Simulation summary

r2SCAN+SOC gives Cs2PtCl3F3 (space group Fmm2) (remark: doubtful) a reciprocal of the direction-averaged inverse hole effective mass of 4.077 m₀.
mBJ gives triclinic SnGeSi2O8 (space group P1) (remark: doubtful) a reciprocal of the direction-averaged inverse hole effective mass of 4.956 m₀.